DFT results

Q: What does r2SCAN with semicore states give for a Ga atom (bonded to 4 O at 1.81 to 1.95 Å) in InGaZnO4 (amorphous, low density, 5.53 g/cm³) (pristine structure from quench run 2) (remark: such values missed their lab check; a learned potential made the glass)?
A: The ⁷¹Ga quadrupole coupling constant (C_Q) is 20.0 MHz.